First-principles data

amorphous phase of In₂O₃, reaction In-O + H2S → In-SH + H-O of one molecule with one In-O bond, one representative 2.1 Å bond, the attacked indium having 5 O neighbours and the leaving O having 4 In neighbours at 99°, 106° and 126° from the bond, in the reacted configuration by r²SCAN+rVV10 (remark: a learned potential made the glass; other bonds change too) => Bader effective charge of the In being attacked 1.83 e, atoms-in-molecules (AIM) net charge of the leaving oxygen -1.24 e, partial charge (Bader) on the molecule's S -0.49 e, Bader charge q(H) of the transferred atom 0.56 e